Calculated properties

| crystal | system | theory | remark | result |
|---|---|---|---|---|
| Mo(110) with a (2×1) overlayer of 0.5 ML O in threefold hollow sites | reaction Ru(tmm)(CO)3 → Ru(tmm)(CO)2* + CO* (Ru(tmm)(CO)3 = tricarbonyl(trimethylenemethane)ruthenium) at a full inhibitor layer of (dimethylamino)trimethylsilane (bound by SiMe3(NMe2) → SiC3H9* + C2H6N*; 1.1 per nm²), less one molecule per cell,, 1.82 nm² supercell, gas pressure 10 Pa | transition-state theory on rev-vdW-DF2//r2SCAN+rVV10 | not checked against measurements; the product can fall back, so it assumes a further step that takes 1 s; with estimated vibrations | log10 of the net rate per site in s⁻¹ at 150 °C, for this reaction in the absence of competing ones -4.8; log10 of the net rate per site in s⁻¹ at 250 °C, for this reaction in the absence of competing ones -6.8; log10 of the net rate per site in s⁻¹ at 350 °C, for this reaction in the absence of competing ones -8.2 |
| amorphous HfO2 surface with an OH density of 6.7 nm⁻² | reaction [C4H9S]* + HfCp(OMe)3 → OMe* + [C4H9S]Hf(C5H5)(OMe)2 (HfCp(OMe)3 = (cyclopentadienyl)trimethoxohafnium) at a full inhibitor layer of butanethiol (bound by BuSH + OH* → C4H9S* + H2O; 3.3 per nm²), less one molecule per cell,, 1.19 nm² supercell, gas pressure 10 Pa | transition-state theory on rev-vdW-DF2//r2SCAN+rVV10 | not checked against measurements; no saddle was found; one patch of a glass that a learned potential made; the products lie above the transition state; with estimated vibrations | log10 of the net rate per site in s⁻¹ at 150 °C, for this reaction in the absence of competing ones -9.5; log10 of the net rate per site in s⁻¹ at 250 °C, for this reaction in the absence of competing ones -6.9; log10 of the net rate per site in s⁻¹ at 350 °C, for this reaction in the absence of competing ones -5.1 |
| bare W-terminated WC(0001) | reaction C4H12NSi* → CH3* + C3H9NSi* at a full inhibitor layer of (dimethylamino)trimethylsilane (bound by SiMe3(NMe2) → SiC4H12N* + CH3*; 1.1 per nm²), simulation cell cross-section 0.88 nm² | transition-state theory on rev-vdW-DF2//r2SCAN+rVV10 | r2SCAN+rVV10 missed its lab check on layers' densities and losses; faster ways of decomposing weren't searched; the product can fall back, so it assumes a further step that takes 1 s; the products may lie far above their lowest places; with estimated vibrations | log10 of the net rate per site in s⁻¹ at 150 °C, for this reaction in the absence of competing ones 1.6; log10 of the net rate per site in s⁻¹ at 250 °C, for this reaction in the absence of competing ones 1.2; log10 of the net rate per site in s⁻¹ at 350 °C, for this reaction in the absence of competing ones 1.0; log10 of the net rate per site in s⁻¹ at 450 °C, for this reaction in the absence of competing ones 0.8 |
| model ruthenium native oxide, disordered RuO2 on Ru(0001), OH density 3.8 per nm² | reaction Ru(chd)(CO)3 → Ru(chd)(CO)2* + CO* (Ru(chd)(CO)3 = tricarbonyl(1,3-cyclohexadiene)ruthenium), 1.57 nm² supercell, gas pressure 10 Pa | transition-state theory on rev-vdW-DF2//r2SCAN+rVV10 | this method missed its lab check on sticking probabilities; a lower, reacted state exists; its electronic state is in doubt; one patch of a glass that a learned potential made; the product can fall back, so it assumes a further step that takes 1 s; with estimated vibrations | log10 of the net rate per site in s⁻¹ at 150 °C, for this reaction in the absence of competing ones -10.1; log10 of the net rate per site in s⁻¹ at 250 °C, for this reaction in the absence of competing ones -11.2; log10 of the net rate per site in s⁻¹ at 350 °C, for this reaction in the absence of competing ones -12.0; log10 of the net rate per site in s⁻¹ at 450 °C, for this reaction in the absence of competing ones -12.5 |
| amorphous MoO3 with 4.1 OH/nm² (model of the native oxide on Mo) | reaction Hf(MeCp)2Me2 → HfC13H17* + CH3* (Hf(MeCp)2Me2 = dimethylbis(methylcyclopentadienyl)hafnium), 1.46 nm² supercell, gas pressure 10 Pa | transition-state theory on r2SCAN+rVV10 | this method missed its lab check on sticking probabilities; a higher saddle may lie on the way; a spin crossing wasn't calculated; its electronic state is in doubt; one patch of a glass that a learned potential made; the path was followed in a higher electronic state; the product isn't quite the equation's; with estimated vibrations | log10 of the net rate per site in s⁻¹ at 150 °C, for this reaction in the absence of competing ones -0.1; log10 of the net rate per site in s⁻¹ at 250 °C, for this reaction in the absence of competing ones -0.4; log10 of the net rate per site in s⁻¹ at 350 °C, for this reaction in the absence of competing ones -0.6; log10 of the net rate per site in s⁻¹ at 450 °C, for this reaction in the absence of competing ones -0.7 |
| wurtzite CoO(0001) with 5.7 bridging OH per nm² (a model of cobalt's native oxide), carrying the product of O-H* + RuCpEt(CO)2 → O-RuEt(CO)2* + CpH | reaction RuEt(CO)2* + H2 → RuH(CO)2* + C2H6, 1.40 nm² cell, gas at 10 Pa | transition-state theory on r2SCAN+rVV10 | not checked against measurements; a higher saddle may lie on the way | log10 of the net rate per site in s⁻¹ at 150 °C, for this reaction in the absence of competing ones -6.3; log10 of the net rate per site in s⁻¹ at 250 °C, for this reaction in the absence of competing ones -4.6; log10 of the net rate per site in s⁻¹ at 350 °C, for this reaction in the absence of competing ones -3.5; log10 of the net rate per site in s⁻¹ at 450 °C, for this reaction in the absence of competing ones -2.7 |
| amorphous Al2O3 with 7.2 OH per nm², carrying the product of O-H* + MoOF4 → O-MoOF3* + HF | reaction MoOF3* + H2 → MoHF3(OH)*, 1.11 nm² supercell, gas pressure 10 Pa | transition-state theory on r2SCAN+rVV10 | not checked against measurements; a lower path may exist; one patch of a glass that a learned potential made; the product can fall back, so it assumes a further step that takes 1 s; the slab has a lower form; with estimated vibrations | log10 of the net rate per site in s⁻¹ at 150 °C, for this reaction in the absence of competing ones -23.6; log10 of the net rate per site in s⁻¹ at 250 °C, for this reaction in the absence of competing ones -21.3; log10 of the net rate per site in s⁻¹ at 350 °C, for this reaction in the absence of competing ones -19.8; log10 of the net rate per site in s⁻¹ at 450 °C, for this reaction in the absence of competing ones -18.7 |
| amorphous SiO2 surface with an OH density of 4.1 nm⁻² | reaction O-H* + Ta(NtBu)(NMe2)3 → O-Ta(NtBu)(NMe2)2* + HNMe2 (Ta(NtBu)(NMe2)3 = (tert-butylimido)tris(dimethylamido)tantalum) at a full inhibitor layer of (dimethylamino)trimethylsilane (bound by SiMe3(NMe2) + H* → SiC3H9* + C2H7N; 2.8 per nm²), 1.45 nm² supercell, gas pressure 10 Pa | transition-state theory on HSE06-D3(BJ)//r2SCAN+rVV10 | not checked against measurements; from a constrained structure, not a true saddle; one patch of a glass that a learned potential made; the slab has a lower form; with estimated vibrations | log10 of the net rate per site in s⁻¹ at 150 °C, for this reaction in the absence of competing ones -22.7; log10 of the net rate per site in s⁻¹ at 250 °C, for this reaction in the absence of competing ones -19.2; log10 of the net rate per site in s⁻¹ at 350 °C, for this reaction in the absence of competing ones -16.8 |
| clean Rh(111) | reaction Hf(NMe2)4 → Hf(NMe2)3* + NMe2* (Hf(NMe2)4 = tetrakis(dimethylamido)hafnium) at a full inhibitor layer of butanethiol (bound by BuSH → C4H9S* + ½ H2; 7.0 per nm²), less one molecule per cell,, 0.99 nm² supercell, gas pressure 10 Pa | transition-state theory on r2SCAN+rVV10 | not checked against measurements; a surface atom is drawn up, over an unknown barrier; from a constrained structure, not a true saddle; r2SCAN+rVV10's magnetism here may be an artefact; the final products' energy is unknown; the reference layer relaxed to a lower form; with estimated vibrations | log10 of the net rate per site in s⁻¹ at 150 °C, for this reaction in the absence of competing ones -69.7; log10 of the net rate per site in s⁻¹ at 250 °C, for this reaction in the absence of competing ones -57.7; log10 of the net rate per site in s⁻¹ at 350 °C, for this reaction in the absence of competing ones -49.5 |
| amorphous Si3N4 bearing 4.3 fluorine atoms and 4.3 NH groups per square nanometer | reaction F* + Hf(NEtMe)4 → NEtMe* + HfF(NEtMe)3 (Hf(NEtMe)4 = tetrakis(ethylmethylamido)hafnium), 1.16 nm² supercell, gas pressure 10 Pa | transition-state theory on HSE06-D3(BJ)//r2SCAN+rVV10 | r2SCAN+rVV10 missed its lab check on sticking probabilities; crowded by its periodic images; its edge-sharing tetrahedra may be unusually reactive; one patch of a glass that a learned potential made; the slab has a lower form; with estimated vibrations | log10 of the net rate per site in s⁻¹ at 150 °C, for this reaction in the absence of competing ones -1.3; log10 of the net rate per site in s⁻¹ at 250 °C, for this reaction in the absence of competing ones -2.1; log10 of the net rate per site in s⁻¹ at 350 °C, for this reaction in the absence of competing ones -2.6; log10 of the net rate per site in s⁻¹ at 450 °C, for this reaction in the absence of competing ones -2.9 |
| clean W(110) | reaction Ru(tmm)(CO)3 → Ru(tmm)(CO)3* (between the inhibitors; Ru(tmm)(CO)3 = tricarbonyl(trimethylenemethane)ruthenium) at a full inhibitor layer of butanal (bound by butanal → C4H7O* + ½ H2; 4.0 per nm²), less one molecule per cell,, 1.48 nm² supercell, gas pressure 10 Pa | transition-state theory on r2SCAN+rVV10 | not checked against measurements; from a constrained structure, not a true saddle; the inhibitors move aside, over an unknown barrier; the top may be a constrained point on the way into the layer; the top may be too high; with estimated vibrations | log10 of the net rate per site in s⁻¹ at 150 °C, for this reaction in the absence of competing ones -0.7; log10 of the net rate per site in s⁻¹ at 250 °C, for this reaction in the absence of competing ones -1.2; log10 of the net rate per site in s⁻¹ at 350 °C, for this reaction in the absence of competing ones -1.4 |
| clean (100) surface of TiN | reaction C5H13O2Si* + H2O → C5H14O3Si + H* at a full inhibitor layer of trimethoxy(propyl)silane (bound by Si(nPr)(OMe)3 → SiC5H13O2* + CH3O*; 1.7 per nm²), 1.78 nm² supercell, gas pressure 10 Pa | transition-state theory on rev-vdW-DF2//r2SCAN+rVV10 | r2SCAN+rVV10 missed its lab check on layers' densities and losses; its electronic state is in doubt; other bonds change too | log10 of the net rate per site in s⁻¹ at 150 °C, for this reaction in the absence of competing ones -11.5; log10 of the net rate per site in s⁻¹ at 250 °C, for this reaction in the absence of competing ones -9.1; log10 of the net rate per site in s⁻¹ at 350 °C, for this reaction in the absence of competing ones -7.5; log10 of the net rate per site in s⁻¹ at 450 °C, for this reaction in the absence of competing ones -6.4 |
| clean Cu(111) | reaction Si(NCO)4 → Si(NCO)3* + NCO*, 0.88 nm² supercell, gas pressure 10 Pa | transition-state theory on rev-vdW-DF2//r2SCAN+rVV10 | this method missed its lab check on sticking probabilities; a higher saddle may lie on the way; an unconfirmed saddle; the product can fall back, so it assumes a further step that takes 1 s | log10 of the net rate per site in s⁻¹ at 150 °C, for this reaction in the absence of competing ones -9.7; log10 of the net rate per site in s⁻¹ at 250 °C, for this reaction in the absence of competing ones -10.3; log10 of the net rate per site in s⁻¹ at 350 °C, for this reaction in the absence of competing ones -11.0; log10 of the net rate per site in s⁻¹ at 450 °C, for this reaction in the absence of competing ones -11.4 |
| bare Pt(111) | reaction [C4H7O]* + Hf(NMe2)4 → NMe2* + [C4H7O]Hf(NMe2)3* (Hf(NMe2)4 = tetrakis(dimethylamido)hafnium) at a full inhibitor layer of butanal (bound by butanal → C4H7O* + ½ H2; 5.4 per nm²), less one molecule per cell,, 1.67 nm² cell, gas at 10 Pa | transition-state theory on rev-vdW-DF2//r2SCAN+rVV10 | not checked against measurements; from a constrained structure, not a true saddle; the product can fall back, so it assumes a further step that takes 1 s; the reference layer relaxed to a lower form; with estimated vibrations | log10 of the net rate per site in s⁻¹ at 150 °C, for this reaction in the absence of competing ones -27.9; log10 of the net rate per site in s⁻¹ at 250 °C, for this reaction in the absence of competing ones -26.1; log10 of the net rate per site in s⁻¹ at 350 °C, for this reaction in the absence of competing ones -24.8 |
| hydroxylated wurtzite ZnO(0001), with 5.6 bridging OH per nm² | reaction [C6H5N]H* + MoCl5 → [C6H5N]MoCl4* + HCl at a full inhibitor layer of aniline (bound by aniline + OH* → C6H6N* + H2O; 4.9 per nm²), 1.44 nm² cell, gas at 10 Pa | transition-state theory on optB88-vdW//r2SCAN+rVV10 | not checked against measurements; from a constrained structure, not a true saddle; the adsorbed precursor is ionized, so this holds only at about one per cell; the final products' energy is unknown; the polar slab has an unscreened field; with estimated vibrations | log10 of the net rate per site in s⁻¹ at 250 °C, for this reaction in the absence of competing ones -35.2; log10 of the net rate per site in s⁻¹ at 400 °C, for this reaction in the absence of competing ones -27.5; log10 of the net rate per site in s⁻¹ at 550 °C, for this reaction in the absence of competing ones -22.6 |
| clean Ru(0001) | reaction C6H5S* + H2O → PhSH + OH* at a full inhibitor layer of benzenethiol (bound by PhSH → C6H5S* + ½ H2; 1.9 per nm²), 1.57 nm² supercell, gas pressure 10 Pa | transition-state theory on rev-vdW-DF2//r2SCAN+rVV10 | r2SCAN+rVV10 missed its lab check on layers' densities and losses; the loss may only thin the layer | log10 of the net rate per site in s⁻¹ at 150 °C, for this reaction in the absence of competing ones -34.3; log10 of the net rate per site in s⁻¹ at 250 °C, for this reaction in the absence of competing ones -26.2; log10 of the net rate per site in s⁻¹ at 350 °C, for this reaction in the absence of competing ones -20.8; log10 of the net rate per site in s⁻¹ at 450 °C, for this reaction in the absence of competing ones -16.9 |
| pristine cubic TaN(100), distorted | reaction Mo(C6H6)2 → Mo(C6H6)* + C6H6*, 1.54 nm² supercell, gas pressure 10 Pa | transition-state theory on r2SCAN+rVV10 | this method missed its lab check on sticking probabilities; a lower, reacted state exists; a structure isn't fully relaxed; crowded by its periodic images; from a constrained structure, not a true saddle; its electronic state is in doubt; the ideal slab's distortion is peculiar to this cell; with estimated vibrations | log10 of the net rate per site in s⁻¹ at 150 °C, for this reaction in the absence of competing ones 4.2; log10 of the net rate per site in s⁻¹ at 250 °C, for this reaction in the absence of competing ones 4.2; log10 of the net rate per site in s⁻¹ at 350 °C, for this reaction in the absence of competing ones 4.1; log10 of the net rate per site in s⁻¹ at 450 °C, for this reaction in the absence of competing ones 4.1 |
| product state of O-H* + Mo(C6H6)2 → O-Mo(C6H6)(C6H6·H)* on amorphous Ta2O5 with 4.7 OH per nm² | reaction Mo(C6H6)(C6H6·H)* + H2 → Mo(C6H6·H)(H2)* + C6H6 (with the co-reactant's H-H bond parted), 1.27 nm² supercell, gas pressure 10 Pa | transition-state theory on r2SCAN+rVV10 | not checked against measurements; a lower path may exist; from a constrained structure, not a true saddle; one patch of a glass that a learned potential made; the slab has a lower form; with estimated vibrations | log10 of the net rate per site in s⁻¹ at 150 °C, for this reaction in the absence of competing ones -8.2; log10 of the net rate per site in s⁻¹ at 250 °C, for this reaction in the absence of competing ones -5.9; log10 of the net rate per site in s⁻¹ at 350 °C, for this reaction in the absence of competing ones -4.3; log10 of the net rate per site in s⁻¹ at 450 °C, for this reaction in the absence of competing ones -3.1 |
| NiSi(010) without adsorbates, in the Pnma convention that takes b as the shortest axis | reaction Ru(dmbd)(CO)3 → Ru(dmbd)(CO)2* + CO* (Ru(dmbd)(CO)3 = tricarbonyl(2,3-dimethylbutadiene)ruthenium), 1.13 nm² supercell, gas pressure 10 Pa | transition-state theory on rev-vdW-DF2//r2SCAN+rVV10 | this method missed its lab check on sticking probabilities; a lower, reacted state exists; includes a rearrangement of the surface; the product can fall back, so it assumes a further step that takes 1 s; the slab has a lower form | log10 of the net rate per site in s⁻¹ at 150 °C, for this reaction in the absence of competing ones 4.1; log10 of the net rate per site in s⁻¹ at 250 °C, for this reaction in the absence of competing ones 3.6; log10 of the net rate per site in s⁻¹ at 350 °C, for this reaction in the absence of competing ones 0.8; log10 of the net rate per site in s⁻¹ at 450 °C, for this reaction in the absence of competing ones -1.3 |
| AlN(0001), with NH2 on three in four of the top Al atoms and NH3 on the rest, carrying the product of N-H* + RuCp2 → N-Ru(C5H5)* + CpH | reaction Ru(C5H5)* + H2 → RuH* + CpH, 1.00 nm² supercell, gas pressure 10 Pa | transition-state theory on r2SCAN+rVV10 | not checked against measurements; a structure isn't fully relaxed; an approximate top, which may be no true saddle; the polar slab has an unscreened field; the product can fall back, so it assumes a further step that takes 1 s; the reference surface relaxed to a lower form; the saddle covers only part of the step | log10 of the net rate per site in s⁻¹ at 150 °C, for this reaction in the absence of competing ones -23.7; log10 of the net rate per site in s⁻¹ at 250 °C, for this reaction in the absence of competing ones -21.2; log10 of the net rate per site in s⁻¹ at 350 °C, for this reaction in the absence of competing ones -19.4; log10 of the net rate per site in s⁻¹ at 450 °C, for this reaction in the absence of competing ones -16.2 |
| amorphous WO3 with 4.1 × 10¹⁴ OH/cm² (model of W native oxide) | reaction O-H* + Ru(chd)(CO)3 → O-Ru(CO)3(chd·H)* (Ru(chd)(CO)3 = tricarbonyl(1,3-cyclohexadiene)ruthenium), 1.46 nm² supercell, gas pressure 10 Pa | transition-state theory on HSE06-D3(BJ)//r2SCAN+rVV10 | r2SCAN+rVV10 missed its lab check on sticking probabilities; a higher saddle may lie on the way; one patch of a glass that a learned potential made; the product can fall back, so it assumes a further step that takes 1 s | log10 of the net rate per site in s⁻¹ at 150 °C, for this reaction in the absence of competing ones -4.7; log10 of the net rate per site in s⁻¹ at 250 °C, for this reaction in the absence of competing ones -6.7; log10 of the net rate per site in s⁻¹ at 350 °C, for this reaction in the absence of competing ones -8.0; log10 of the net rate per site in s⁻¹ at 450 °C, for this reaction in the absence of competing ones -8.9 |
| 2×1 reconstruction of the Si0.5Ge0.5 (100) surface terminated with one hydrogen per dimerized atom | reaction Ge-H* + GeCl4 → Ge-Cl* + GeHCl3, 1.22 nm² supercell, gas pressure 10 Pa | transition-state theory on rev-vdW-DF2//r2SCAN+rVV10 | this method missed its lab check on sticking probabilities; a lower path may exist; one random arrangement of the alloy | log10 of the net rate per site in s⁻¹ at 150 °C, for this reaction in the absence of competing ones -8.0; log10 of the net rate per site in s⁻¹ at 250 °C, for this reaction in the absence of competing ones -6.4; log10 of the net rate per site in s⁻¹ at 350 °C, for this reaction in the absence of competing ones -5.2; log10 of the net rate per site in s⁻¹ at 450 °C, for this reaction in the absence of competing ones -4.4 |